Σ5 (430)/(100)[001] asymmetric tilt grain boundary in CsCl-type RhAl / GGA-PBEsol (remark: not checked against measurements) / work of separation per unit area: 3.38 J/m²
amorphous Si3N4 bearing 4.3 fluorine atoms and 4.3 NH groups per square nanometer, reaction aniline → NHPh* + H* (by N-H scission, opening one of the surface's Si-N bonds), surface cell area 1.16 nm² / rev-vdW-DF2//r2SCAN+rVV10 (remark: not checked against measurements; its edge-sharing tetrahedra may be unusually reactive; one patch of a glass that a learned potential made; the slab has a lower form) / reaction energy before product desorption, relative to the separated reactants: -1.10 eV